Within r²SCAN+SOC, the (11-20) surface of Sc4Ag2ZnGa in R-3m, No. 166 (t_film = 11.8 Å) is found to have a near-Fermi-level density of states (DOS, window half-width ≈ 0.2 eV) of 0.797 states/eV per atom.